Computed values

Fe5Ge (P-3m1), (01-12) surface by r2SCAN => work function φ 4.67 eV
L12 TaRh3 (Pm-3m), (111) surface by r2SCAN => work function φ 4.94 eV
tetragonal TaMo₄(101) slab (I4/m) by r2SCAN => work function φ 3.83 eV
tetragonal CoPt₈(110) slab (I4/mmm) by r2SCAN => work function φ 5.62 eV
tetragonal Sr₄MnAs₄(210) slab (P4₂/nmc) by r2SCAN => work function φ 3.00 eV
hexagonal Zr₅CuBi₃(112̄0) slab (P6₃/mcm) by r2SCAN => work function φ 3.93 eV
orthorhombic NbSiO₄(211) slab (Pmmn) by r2SCAN => work function φ 4.35 eV
YTaN2 (Pnma), (014) surface by r2SCAN => work function φ 3.48 eV
Na8Cd (I4/mmm), (100) surface by r2SCAN+rVV10 => work function φ 2.70 eV
Ni2Ru (Immm), (015) surface by r2SCAN => work function φ 4.83 eV
monoclinic Y₃Te₂S₂(311̄) slab (C2/m) by r2SCAN+rVV10 => work function φ 3.58 eV
tetragonal SrAg₆Sn₂(102) slab (P4/mmm) by r2SCAN => work function φ 4.01 eV